Simulation summary

Y2PdAg in P4/mmm, (110) surface, 19.8 Å film by HSE06 (remark: doubtful) → near-Fermi-level density of states (DOS, window half-width ≈ 0.2 eV) 0.578 states/eV per atom
Pb2FeNbO6 in Fm-3m by MGGAC → net magnetic moment μ 0.5 μB/atom
Mg$_{2}$WMoO$_{6}$ in R3, N atom occupying an O lattice site (site 2 of 2), 1 in 24 by PBEsol (remark: doubtful: the cell isn't fully relaxed) → substitution energy 2.1 eV
CaTlTeI, Br atom occupying an I lattice site in a sheet, 1 in 9 by PBEsol+D3(BJ) (remark: doubtful: it includes the strain energy of another functional's geometry) → substitution energy -0.5 eV
Mo$_{3}$S$_{3}$SeTe$_{2}$ in Cm, neutral Te-on-S antisite defect (site 1 of 2), 36-atom cell by HSE06+D3(BJ) → calculated width of the largest electronic gap close to E$_{F}$ 1.144 eV, calculated energy of the lowest unoccupied state relative to the highest occupied state 1.144 eV
TaRh$_{2}$Al in I4/mmm, (1 0 0)-oriented surface, 10.1 Å film by HSEsol → calculated energy band gap 0.0 eV
RuTlOCl$_{4}$ in C2/m, atomically thin sheet, 2 layers by LDA (remark: doubtful) → WF 6.8 eV
BaPt4In in F-43m, neutral In vacancy, 24-atom cell, from the pure elements by HSE06 (remark: doubtful: it includes the strain energy of another functional's geometry) → formation energy E$_{f}$ 0.9 eV